Simulation summary

Si(001)-2x1:Cl, reaction PH3(g) + Cl* → PH2* + HCl(g) (exchange with a surface group; the two bonds swap partners) at a surface Si atom, surface supercell of 2.36 nm² | ωB97M-V//r2SCAN+rVV10 with a CCSD(T) cluster correction (remark: not checked against measurements; includes a rearrangement after desorption) | energy of desorption of the gaseous product: -0.29 eV
the product complex of the gas-phase abstraction PtF6 + CH3 → PtF5 + CH3F, doublet | PW6B95-D3(BJ)//ωB97X-D3(BJ) (remark: not checked against measurements; strong spin-orbit coupling is left out) | H − H(separated reactants) at 298 K: -386.3 kJ/mol
SiClI(ads) → SiCl(ads) + I(ads) on Si-terminated Mo3Si(110) | harmonic transition-state theory on optB88-vdW//rev-vdW-DF2 (remark: the same calculation in rev-vdW-DF2 missed its lab check on barriers) | log₁₀ of the forward rate constant k_f (s⁻¹) at 200 °C: 11.1 | log₁₀ of the forward rate constant k_f (s⁻¹) at 300 °C: 11.4 | log₁₀ of the forward rate constant k_f (s⁻¹) at 400 °C: 11.6 | log10 of the reverse rate constant in s⁻¹ at 300 °C, per site at unit coverages: 10.4
a-SiO2 with a surface fluorine concentration of 4.1 at./nm², etch step (*O)2SiF2 + CF4(g) → (*O)SiF3 + *OCF3 (CF4 breaking the Si-O back bond), attack on the 1.61 Å bond of the Si with pre-reaction bonds to F (1.56, 1.58 Å) and O (1.60, 1.61 Å), in a cell of 1.45 nm² | HSE06-D3(BJ)//r2SCAN+rVV10 (remark: not checked against measurements; an adsorbed atom ends beneath the surface; one patch of a glass that a learned potential made; one site of one small amorphous model; the surface is metastable, as it has a lower form) | reaction energy from separated reactants to product at the most favorable site found: 0.18 eV
aqueous-phase rupture of the Si–O linkage in Si(OH)3-OSiH3, a cluster mimicking SiO2, by OH⁻ in the presence of N(CH3)4⁺, associative mechanism, 3 additional explicit waters, preformed etchant complex at 1 mol/L | B3LYP-D4/C-PCM (remark: this method missed its lab check) | increase in Gibbs energy at 25 °C across the pair of points setting the barrier in ωB97M-V: 69.9 kJ/mol
HCHO adsorbed on bare anatase TiO2(101), coverage 0.86 per nm², intact | r2SCAN+rVV10 | E_def(surface): 1.40 eV | molecular deformation energy on adsorption: 1.74 eV | adsorbate-surface interaction energy E_int at the adsorbed geometry: -4.22 eV | ΔE_c,nl on adsorption (nonlocal dispersion term): -0.18 eV | ΔE_ZPE on adsorption: 0.16 eV | maximum harmonic frequency of the adsorbate: 3015 cm⁻¹
V_O + F near the interface of a-Al2O3 on a-InGaZn4O7, depth in a-Al2O3 = 0.1 Å, relative to interface 1 | DFT (r2SCAN) (remark: one site in one model; a nearby site is lower; a lower state of another sort isn't counted; a lower structure may be missing; not checked against measurements) | reaction energy of passivation with F2 as the atomic reservoir, E_F at midgap of amorphous InGaZn4O7 (negative if exothermic): -4.29 eV | DFT reaction energy of HF passivation with 1/2 H2 by-product, E_F at mid-gap in amorphous InGaZn4O7 (negative values exothermic): -1.47 eV
amorphous InGaZnO4 with 6.9 OH/nm², reaction O-H* + Ta(NtBu)(NEt2)3 → O-Ta(NtBu)(NEt2)2* + HNEt2 (first ligand exchange), surface supercell of 1.16 nm² | rev-vdW-DF2//r2SCAN+rVV10 (remark: not checked against measurements; one patch of a glass that a learned potential made) | precursor-state adsorption energy before reaction (negative = bound): -1.33 eV | reaction energy after desorption of the gaseous product, relative to the separated reactants: -1.43 eV | energy of reaction from isolated reactants to isolated products, at the best site identified: -2.19 eV | reaction energy ΔE, separated reactants → adsorbed products (before desorption): -1.37 eV
bare W(110), inhibitor layer of phenol (bound by phenol → C6H5O* + ½ H2), 1.48 nm² cell | RPBE//r2SCAN+rVV10 (remark: r2SCAN+rVV10 missed its lab check on layers' densities and losses) | stepwise reaction energy per added molecule for a coverage increase from 0 to 0.7 molecules/nm²: -1.38 eV | stepwise reaction energy per added molecule for a coverage increase from 0.7 to 1.3 molecules/nm²: -1.36 eV | stepwise reaction energy per added molecule for a coverage increase from 1.3 to 2 molecules/nm²: -1.25 eV | stepwise reaction energy per added molecule for a coverage increase from 2 to 2.7 molecules/nm²: 0.15 eV
TiI3 adsorbed on Al-terminated γ-TiAl(110) | rev-vdW-DF2 | zero-point energy change on adsorption (ΔZPE): 0.02 eV | adsorbate net charge from Bader charge analysis: -0.75 e | ΔΦ (after minus before adsorption) at one adsorbate per 1.37 nm²: 0.24 eV | maximum harmonic vibrational wavenumber of the adsorbate: 235 cm⁻¹
bare a-HfO2, top Hf atom (originally bonded to 5 O) carrying 1 CH3COO (the surface has 1 H on its O atoms), cell area 1.19 nm² | r2SCAN+rVV10 (remark: one patch of a glass that a learned potential made) | Hf Bader charge: 2.74 e | summed ligand Bader charge: -0.75 e | outward atomic displacement of Hf: 0.15 Å | minimum Hf-surface bond length: 2.00 Å | number of surface atoms still bonded to the Hf atom: 5
hcp Ru(0001) / ~10 Å melt-quenched Ta2N / hcp Ru(0001) junction, energetically most favorable of 3 small supercell samples, bottom-to-top layer order, in-plane alignment with close-packed rows parallel | DFT (r2SCAN) (remark: a learned potential made the glass; the film is partly ordered) | mean Bader charge of the interlayer's N atoms: -1.73 e | mean Bader charge of the interlayer's Ta atoms: 1.05 e